First-principles data

1. monoclinic Y<sub>4</sub>HfZrN<sub>6</sub> (space group #12), -1.2% biaxial strain in the (001) plane: DFT (LDA) density of states within about 0.4 eV of the Fermi level 0.190 states/eV per atom
2. tetragonal IrAgCu<sub>6</sub> (space group #123): DFT-r2SCAN energy of formation 0.1 eV/atom
3. TiGaTa2C4 (space group P2/m, monoclinic): PET-MAD-S 1.6 (machine-learned potential) lowest optical phonon at the zone centre (negative if imaginary) 94.15 cm⁻¹
4. InAlSe2Te (space group Cm), -1.6% biaxial strain in the (001) plane: DFT (LDA) calculated band gap 0.0 eV
5. tetragonal Ag<sub>2</sub>Cu<sub>3</sub>Zn (space group #123): PET-OMat-S (machine-learned potential) (remark: without LO-TO splitting) top optical phonon 204 cm-1
6. monoclinic Cd<sub>5</sub>ZnSeS<sub>3</sub>Te<sub>2</sub> (space group #8): Stillinger-Weber (force field) transverse speed of sound in a polycrystal 2.424 km/s, elastic Debye temperature 266.7 K
7. trigonal SrMgAg<sub>2</sub>Zn<sub>2</sub> (space group #164): DFT (LDA) density of states within about 0.2 eV of the Fermi level 0.420 states/eV per atom
8. monoclinic Cs<sub>2</sub>ThPbSeS<sub>3</sub> (space group #6): DFT-r2SCAN mean distance from the Cs site to its 6 nearest neighbours 3.566 Å
9. tetragonal CaLaCeZn (space group #139): DFT-PBEsol density of states within about 0.2 eV of the Fermi level 3.180 states/eV per atom, spin polarisation near the Fermi level 58.06 %, shear modulus (Hill average) 14.74 GPa, Young's modulus (Hill average) 37.24 GPa, elastic constant C11 63.82 GPa, elastic constant C12 16.21 GPa
10. Ca4Bi2O (space group I4/mmm): r2SCAN+D3(BJ)-ATM (remark: without LO-TO splitting) top optical phonon 328 cm-1
11. rhombohedral SnGe<sub>4</sub> (space group #160), +1.6% uniaxial strain along [0001], other dimensions held: DFT-HSE06 density of states within about 0.2 eV of the Fermi level 0.021 states/eV per atom, energy relative to the unstrained cell 2.790 meV/atom, uniaxial stress, positive in tension 2.165 GPa
12. monoclinic Ag<sub>2</sub>CdSiS<sub>3</sub>Te (space group #8): PET-MAD-S 1.6 (machine-learned potential) (remark: without LO-TO splitting) top optical phonon 487 cm-1
13. Sc2Sn (space group I4/mmm): DFT-PBEsol density 5.185 g/cm³, mean distance to the nearest neighbour 3.057 Å, lattice constant a 3.536 Å, lattice constant c 10.69 Å, mean distance from the Sc site to its 14 nearest neighbours 3.276 Å
14. orthorhombic Rh<sub>2</sub>CdLi<sub>3</sub> (space group #65): DFT-r2SCAN (remark: without LO-TO splitting) top optical phonon 444 cm-1
15. orthorhombic Ta<sub>3</sub>NbW<sub>2</sub>Ru<sub>2</sub> (space group #25): DFT-PBEsol volume 16 Å³/atom
16. TiNb2Mn3 (space group P4/mmm), -0.5% uniaxial strain along [100]: PBEsol+DMFT largest lasting moment of a d shell in the paramagnet 0.224 μB, largest instantaneous moment of a d shell 1.882 μB, mass enhancement of the quasiparticles 1.348